Calculated properties

LDA on r²SCAN geometries predicts that the IDB*-type inversion domain boundary on the (10-10) plane of CdS (cadmium monosulfide) in No. 186 (remark: not checked against measurements) has a fault energy per unit area of 123 mJ/m². PBEsol on r²SCAN geometries gives the anti-phase boundary on the (110) plane in InP (indium monophosphide) in No. 216 (laterally displaced from the ideal structure) (remark: not checked against measurements) a fault energy per unit area of 387 mJ/m². DFT (r2SCAN) predicts that the I2 stacking fault on (0001) in AlN (aluminium nitride) in No. 186 (2% biaxial compressive strain in the plane) (remark: not checked against measurements) has a fault energy per unit area of 158 mJ/m². HSE06 on r²SCAN geometries gives the anti-phase boundary on the (110) plane in GaAs (gallium monoarsenide) in No. 216 (after in-plane rigid-body translation from the ideal structure, hole concentration 2×10²⁰ cm⁻³) (remark: not checked against measurements; the cell has little or no gap) a fault energy per unit area of 473 mJ/m².